Simulation summary

| Compound | Theory | Shortest distance to an Re atom at the transition state of the lowest-barrier hop [angstrom] | Height above the topmost atom of the clean surface at the saddle point of the lowest-barrier hop [angstrom] | Bader charge at the transition state of the lowest-barrier hop [e] | Magnitude of the adatom's Hirshfeld magnetic moment (spin only) at the easiest hop's transition state [Bohr magnetons] |
|---|---|---|---|---|---|
| C/Re(0001) (single adatom) | r2SCAN+rVV10 | 1.90 | 1.20 | -0.96 | 0.00 |